Ba$_{2}$SrGa$_{2}$Si$_{2}$ [Immm, no. 71] by r2SCAN meta-GGA => magnitude of C$_{Q}$(Sr) 13.6 MHz, Sr NQR frequency ν$_{NQR}$ (highest line) 2.19 MHz, electric field gradient V$_{zz}$ at Ga 4.00 ×10²¹ V/m², η$_{Q}$(Ga) 0.75, magnitude of C$_{Q}$(Ga) 16.5 MHz, Ga NQR frequency ν$_{NQR}$ (highest line) 9.02 MHz